SiSeS (C2/m), electrons
functional: HSE06 + spin-orbit coupling
highest power factor normalised by the relaxation time at 300 K: 6.9 ×10¹⁰ W/(m K² s)
highest power factor normalised by the relaxation time at 600 K: 18 ×10¹⁰ W/(m K² s)
highest power factor normalised by the relaxation time at 900 K: 33 ×10¹⁰ W/(m K² s)

LaTe2 (Pma2), holes
functional: r2SCAN + spin-orbit coupling
remark: The undoped crystal's own electrons and holes change the coefficient by 10 μV/K or more up to 10²⁰ per cm³ at 300 K, up to 10²⁰ at 600 K and up to 10²⁰ at 900 K, and the second set's often at heavier doping and lower temperature too. Those values hang on the overlap, and on giving electrons and holes the same relaxation time. r2SCAN can close a real gap. HSE06 gives these bands no gap
highest power factor normalised by the relaxation time at 300 K: 23 ×10¹⁰ W/(m K² s)
highest power factor normalised by the relaxation time at 600 K: 42 ×10¹⁰ W/(m K² s)
highest power factor normalised by the relaxation time at 900 K: 53 ×10¹⁰ W/(m K² s)

bismuth tantalate (Pnc2), holes in the valence band
functional: r2SCAN + spin-orbit coupling
highest power factor normalised by the relaxation time at 300 K: 17 ×10¹⁰ W/(m K² s)
highest power factor normalised by the relaxation time at 600 K: 28 ×10¹⁰ W/(m K² s)
highest power factor normalised by the relaxation time at 900 K: 31 ×10¹⁰ W/(m K² s)

InGaTe3 (Cc), holes in the valence band
functional: HSE06 + spin-orbit coupling
highest power factor normalised by the relaxation time at 300 K: 4.4 ×10¹⁰ W/(m K² s)
highest power factor normalised by the relaxation time at 600 K: 14 ×10¹⁰ W/(m K² s)
highest power factor normalised by the relaxation time at 900 K: 25 ×10¹⁰ W/(m K² s)

La3MoN5 (I4/mcm), holes in the valence band
functional: r2SCAN + spin-orbit coupling
remark: The undoped crystal's own electrons and holes change the coefficient by 10 μV/K or more up to 10¹⁹ per cm³ at 900 K, and the second set's often at heavier doping and lower temperature too. Those values hang on the gap, and on giving electrons and holes the same relaxation time. r2SCAN usually makes a gap too narrow. HSE06 gives these bands a gap of 1.48 eV
highest power factor normalised by the relaxation time at 300 K: 26 ×10¹⁰ W/(m K² s)
highest power factor normalised by the relaxation time at 600 K: 62 ×10¹⁰ W/(m K² s)
highest power factor normalised by the relaxation time at 900 K: 86 ×10¹⁰ W/(m K² s)

AgIn(SO4)2 (C2/m), holes in the valence band
functional: r2SCAN + spin-orbit coupling
remark: The holes are so heavy that they may hop rather than move in bands, which the calculation assumes
highest power factor normalised by the relaxation time at 300 K: 12 ×10¹⁰ W/(m K² s)
highest power factor normalised by the relaxation time at 600 K: 11 ×10¹⁰ W/(m K² s)
highest power factor normalised by the relaxation time at 900 K: 9.6 ×10¹⁰ W/(m K² s)

PtS (P42/m), electrons
functional: HSE06 + spin-orbit coupling
largest ratio of power factor to scattering time at 300 K with a thermopower of at least 100 μV/K in magnitude: 4.2 ×10¹⁰ W/(m K² s)
largest ratio of power factor to scattering time at 600 K with a thermopower of at least 100 μV/K in magnitude: 19 ×10¹⁰ W/(m K² s)

LaMg3Sb3 (R-3), electron transport
functional: r2SCAN + spin-orbit coupling
remark: The undoped crystal's own electrons and holes change the coefficient by 10 μV/K or more up to 10¹⁸ per cm³ at 900 K, and the second set's often at heavier doping and lower temperature too. Those values hang on the gap, and on giving electrons and holes the same relaxation time. r2SCAN usually makes a gap too narrow. HSE06 gives these bands a gap of 0.97 eV
highest power factor normalised by the relaxation time at 300 K: 27 ×10¹⁰ W/(m K² s)
highest power factor normalised by the relaxation time at 600 K: 43 ×10¹⁰ W/(m K² s)
highest power factor normalised by the relaxation time at 900 K: 56 ×10¹⁰ W/(m K² s)

kawazulite (Bi2Te2Se), electron transport
functional: r2SCAN + spin-orbit coupling
remark: The undoped crystal's own electrons and holes change the coefficient by 10 μV/K or more up to 10¹⁸ per cm³ at 300 K, up to 10¹⁹ at 600 K and up to 10²⁰ at 900 K, and the second set's often at heavier doping and lower temperature too. Those values hang on the gap, and on giving electrons and holes the same relaxation time. r2SCAN usually makes a gap too narrow. HSE06 gives these bands a gap of 0.27 eV
largest ratio of power factor to scattering time at 300 K with a thermopower of at least 100 μV/K in magnitude: 4.1 ×10¹⁰ W/(m K² s)
largest ratio of power factor to scattering time at 600 K with a thermopower of at least 100 μV/K in magnitude: 10 ×10¹⁰ W/(m K² s)
largest ratio of power factor to scattering time at 900 K with a thermopower of at least 100 μV/K in magnitude: 18 ×10¹⁰ W/(m K² s)

monoclinic LiYO2, electron transport
functional: HSE06 + spin-orbit coupling
highest power factor normalised by the relaxation time at 300 K: 2.9 ×10¹⁰ W/(m K² s)
highest power factor normalised by the relaxation time at 600 K: 8.1 ×10¹⁰ W/(m K² s)
highest power factor normalised by the relaxation time at 900 K: 14 ×10¹⁰ W/(m K² s)

MgZnSeS (P3m1), electron transport
functional: r2SCAN + spin-orbit coupling
highest power factor normalised by the relaxation time at 300 K: 1.9 ×10¹⁰ W/(m K² s)
highest power factor normalised by the relaxation time at 600 K: 5.1 ×10¹⁰ W/(m K² s)
highest power factor normalised by the relaxation time at 900 K: 9.1 ×10¹⁰ W/(m K² s)

Ba5P4 (Cmce), holes in the valence band
functional: r2SCAN + spin-orbit coupling
remark: The undoped crystal's own electrons and holes change the coefficient by 10 μV/K or more up to 10¹⁸ per cm³ at 900 K, and the second set's often at heavier doping and lower temperature too. Those values hang on the gap, and on giving electrons and holes the same relaxation time. r2SCAN usually makes a gap too narrow. HSE06 gives these bands a gap of 1.52 eV
largest ratio of power factor to scattering time at 300 K with a thermopower of at least 100 μV/K in magnitude: 8.8 ×10¹⁰ W/(m K² s)

CaCl2-type calcium bromide, electron transport
functional: r2SCAN + spin-orbit coupling
highest power factor normalised by the relaxation time at 300 K: 11 ×10¹⁰ W/(m K² s)
highest power factor normalised by the relaxation time at 600 K: 33 ×10¹⁰ W/(m K² s)
highest power factor normalised by the relaxation time at 900 K: 54 ×10¹⁰ W/(m K² s)

ordered GaSb0.125As0.875 (F-43m), holes in the valence band
functional: r2SCAN + spin-orbit coupling
remark: The undoped crystal's own electrons and holes change the coefficient by 10 μV/K or more up to 10¹⁸ per cm³ at 600 K and up to 10¹⁹ at 900 K, and the second set's often at heavier doping and lower temperature too. Those values, of which some even have their sign reversed, hang on the gap, and on giving electrons and holes the same relaxation time. r2SCAN usually makes a gap too narrow. HSE06 gives these bands a gap of 0.83 eV
largest ratio of power factor to scattering time at 300 K with a thermopower of at least 100 μV/K in magnitude: 5.0 ×10¹⁰ W/(m K² s)
largest ratio of power factor to scattering time at 600 K with a thermopower of at least 100 μV/K in magnitude: 21 ×10¹⁰ W/(m K² s)

titanyl sulfate (Pnma), electron transport
functional: r2SCAN + spin-orbit coupling
highest power factor normalised by the relaxation time at 300 K: 27 ×10¹⁰ W/(m K² s)
highest power factor normalised by the relaxation time at 600 K: 36 ×10¹⁰ W/(m K² s)
highest power factor normalised by the relaxation time at 900 K: 41 ×10¹⁰ W/(m K² s)

BaMgO2 (P4/nmm), holes
functional: HSE06 + spin-orbit coupling
highest power factor normalised by the relaxation time at 300 K: 62 ×10¹⁰ W/(m K² s)
highest power factor normalised by the relaxation time at 600 K: 100 ×10¹⁰ W/(m K² s)
highest power factor normalised by the relaxation time at 900 K: 130 ×10¹⁰ W/(m K² s)